r2SCAN+rVV10 predicts that the Mössbauer signal from 121Sb nuclei in Sb3As [Pmm2] has a mean isomer shift δ with respect to InSb of -2.73 mm/s.
r²SCAN gives KSn(SO4)F [P-1] a rate of change of the band gap with pressure of -164 meV/GPa, a computed volumetric deformation potential of the energy gap of 3.01 eV, a computed volume deformation potential of the minimum direct band gap of 0.76 eV and a modulus of hydrostatic compression of 18.4 GPa.